DFT results

When WMoB2 (space group I41md) is calculated with r2SCAN, the mean atomic volume is 10.3 Å^3/atom.
When SrBi3Te4 (space group Pm-3m) is calculated with r2SCAN, the crystallographic density Dx is 7.30 g/cc, the energy relative to the most stable decomposition products is 153 meV per atom, the cohesive energy Ec is 2.74 eV atom⁻¹ and the electronic density of states at the Fermi level N(EF) is 0.56 per eV per atom.
When ZrTi2Ga4 (space group I4/mmm) is calculated with r2SCAN, the crystallographic density Dx is 6.68 g/cc, the energy relative to the most stable decomposition products is -6 meV per atom, the cohesive energy Ec is 4.36 eV atom⁻¹ and the electronic density of states at the Fermi level N(EF) is 0.62 per eV per atom.
We ran r2SCAN on KHCl2 (space group Pnnm) and found that its ion-clamped dielectric constant (r²SCAN) is 2.20.
When LuPdAu2 (space group P4/mmm) is calculated with r2SCAN, the mean atomic volume is 18.3 Å^3/atom.
When NaPF6 (space group P6_3) is calculated with HSE06, on the structure from r2SCAN+rVV10, the high-frequency dielectric constant (HSE06) is 1.66.
When Pt3In2S2 (space group R-3m) is calculated with r2SCAN, the E_f is -0.49 eV atom⁻¹.
We ran HSE06 on KLi2YF6 (space group Fm-3m) and found that its E_f is -3.28 eV atom⁻¹.
We ran r2SCAN on LiPt6Sb (space group Fm-3m) and found that its solar absorptivity of a planar surface is 39 %, its LSPR quality factor −ε′/ε″ (λ = 633 nm) is 0.00, its spectral reflectance at 633 nm is 59 %, its luminous transmittance in daylight (10 nm film) is 15 %, its difference in reflectivity between polarization directions at a wavelength of 633 nm is 0 points and its mean interband contribution to Im ε between 800 and 2500 nm is 34.0.
When Li3LaBi2 (space group P-3m1) is calculated with r2SCAN, the magnetization M is 0.00 μB per atom.
We ran r2SCAN on K2PtCl6-type K2SiH6 and found that its mean atomic volume is 13.0 Å^3/atom.
We ran HSE06 on SrNdON (space group P4/mmm) (remark: 4f levels left out) and found that its theoretical energy gap is 1.08 eV.
We ran a fit to the RPA's screening (on r2SCAN's bands) on Ag2ZnTeI2 (space group P3m1) and found that its screening parameter μ is 1.17 Å⁻¹.
When RbK7ZnSn (space group P3m1) is calculated with anisotropic Eliashberg theory in PBEsol, the Tc (aniso. Eliashberg) is 0.0 K.
When HgAlS2 (space group P2_1/c) is calculated with r2SCAN+rVV10, the crystallographic density Dx is 5.34 g/cc, the energy relative to the most stable decomposition products is 24 meV per atom and the cohesive energy Ec is 3.50 eV atom⁻¹.
We ran r2SCAN on ZnSnGeO5 (space group C2/c) and found that its effective mass of electrons is 0.29 m_0.
When YbSn (space group P4/mmm) is calculated with r2SCAN, the E_f is -0.72 eV atom⁻¹.
When LiTbW2O8 (space group P2) is calculated with r2SCAN (remark: 4f moments left out), the magnetization M is 0.00 μB per atom.
When Sc3CuC4 (space group Immm) is calculated with PBE, the mean atomic volume is 11.6 Å^3/atom.
When A15 Zr3Au (space group Pm-3n) is calculated with r2SCAN, the crystallographic density Dx is 9.35 g/cc, the energy relative to the most stable decomposition products is -37 meV per atom, the cohesive energy Ec is 5.50 eV atom⁻¹ and the electronic density of states at the Fermi level N(EF) is 0.92 per eV per atom.
When Sc2HfZrN4 (space group P4/mmm) is calculated with PBEsol, the crystallographic density Dx is 7.62 g/cc and the electronic density of states at the Fermi level N(EF) is 0.21 per eV per atom.
We ran r2SCAN on LuNiSi2 (space group Cmcm) and found that its solar absorptivity of a planar surface is 46 %, its LSPR quality factor −ε′/ε″ (λ = 633 nm) is 0.00 and its spectral reflectance at 633 nm is 45 %.
We ran PBEsol on L21 ScPd2In and found that its crystallographic density Dx is 9.08 g/cc and its electronic density of states at the Fermi level N(EF) is 0.50 per eV per atom.
When LuMgPb (space group I4/mmm) is calculated with r2SCAN+rVV10, the mean atomic volume is 24.8 Å^3/atom.